## MgNa2SnS4 [P-42m]
GW (G0W0@r2SCAN) results
calculated band gap: 3.53 eV

## AgCuAu2Sn2 [Immm], +2% strain applied along the [100] axis
r2SCAN results
calculated band gap: 0.00 eV

## Ru2VO6 [P42/mnm]
LDA results
calculated band gap: 0.00 eV

## Fe5CoNi [R3m]
r2SCAN results
calculated band gap: 0.00 eV

## Ti2Rh2GaAl [P-6m2]
optPBE-vdW results
calculated band gap: 0.00 eV

## ordered Y3Sc0.5Al0.5N4 [P2/m]
GW (G0W0@HSE06) results
calculated band gap: 1.17 eV

## CS2 [Cmce]
HISS results
calculated band gap: 4.63 eV

## C20H8S2 [P21/c]
HSE06+D3(BJ) results
calculated band gap: 2.56 eV

## Cu2ZnGeS3Te [P1], at 6 GPa
ωB97X results
calculated band gap: 5.72 eV

## AgCd2AlSe4 [Cm], -3% uniaxial strain along [100]
N12 results
calculated band gap: 0.37 eV

## Pb4SrTe5 [R-3m], -0.8% biaxial strain in the (0001) plane
HSE06 results
calculated band gap: 1.47 eV

## ordered Hg0.6Zn0.4Te [R3m]
HSE06 results
calculated band gap: 0.46 eV

## Ga5B2P4Sb3 [R3m]
MS0 results
remark: doubtful: the gap is so narrow that the bands may be crossed or inverted
calculated band gap: 0.04 eV

## LiH3N3C3O3Cl [R3m]
PBEsol results
calculated band gap: 4.59 eV

## Co2Al2Si [P-3m1]
PBEsol+DMFT results
calculated band gap: 0.00 eV

## V2Mn3CoGe2 [R3m], fixed V2Mn3CoSn2 cell
HSE06 results
remark: doubtful
calculated band gap: 0.90 eV

## ordered Ba0.5Ca0.5Al2O4 [Pm], under biaxial strain of -1.5% in the (100) plane
HSE06 results
calculated band gap: 6.12 eV

## ordered In0.8Al0.2P0.6Sb0.4 [Imm2], fixed Ga4AlP3Sb2 cell
SG4 results
calculated band gap: 0.35 eV

## Ca2N2Br [C2/c]
v2-sregTM results
calculated band gap: 0.00 eV

## ZnNbVO6 [Cm], -1% uniaxial strain along [100]
M08-HX results
calculated band gap: 7.37 eV

## Sn7Se5Te2 [R-3m], under +3.38% shear between [0001] and [1-100]
HSE06 results
calculated band gap: 0.00 eV

## Ni3Sn4 [C2/m]
HSE06 results
calculated band gap: 0.00 eV
expt.: band gap = 0 eV (metallic, no gap)

## AlAsS2 [P2/c], at 6 gigapascals
WC results
calculated band gap: 0.00 eV

## Pt8Al [I4/mmm], -3% uniaxial strain along [001]
HSE06 results
calculated band gap: 0.00 eV

## pyrite-type GeN2
GW (G0W0@PBEsol) results
calculated band gap: 3.74 eV

## Mg2CuGaSe4 [Aem2]
ωB97X results
calculated band gap: 6.32 eV

## Sc5Ge3 [P63/mcm]
r2SCAN results
calculated band gap: 0.00 eV

## Zn6MnO8 [Fm-3m]
HSE06 results
calculated band gap: 3.19 eV

## LaTaO4 [I41/amd]
vdW-DF-cx results
calculated band gap: 4.44 eV

## KBa2O6I [R-3], under uniaxial strain of +1.6% in the [11-20] direction, other dimensions fixed
HSE12s results
calculated band gap: 5.11 eV

## La3SnN2 [I4/mmm], at 1 gigapascals
HSE12s results
calculated band gap: 0.00 eV

## Zr2HfS2Se4 [P3m1]
HSE06 results
calculated band gap: 0.98 eV